formula & space group & case & method & remark & highest-frequency Γ mode without LO–TO splitting [cm⁻¹] \\
\hline
tetragonal MoMgSr$_2$O$_6$ & - & +2.4% uniaxial deformation along [100] & PET-OMat-S (machine-learned potential) & without LO-TO splitting & 769 \\
TiHfSrBaO$_6$ & F$\bar{4}$3m, #216 & - & PBE & without LO-TO splitting & 785 \\
GaIn$_2$Cu$_3$O$_6$ & C2/m, #12 & - & MACE-MPA-0 (machine-learned potential) & without LO-TO splitting & 644 \\
CoPt2NiSi4 & Pm & - & PET-OMat-S (machine-learned potential) & without LO-TO splitting & 403 \\
In$_2$Bi$_2$Se$_3$Te$_3$ & Cm, #8 & - & PET-OMat-S+D3(BJ) (machine-learned potential) & without LO-TO splitting & 186 \\
KAlNCl & R3m & - & vdW-DF-cx & without LO-TO splitting & 933 \\
ordered W$_{0.5}$Mo$_{0.5}$ & Cmme, #67 & +1% (010) biaxial strain & EAM (force field) & without LO-TO splitting & 262 \\
NiCo$_3$Fe$_4$ & P4/mmm, #123 & - & MACE-MPA-0 (machine-learned potential) & without LO-TO splitting & 263 \\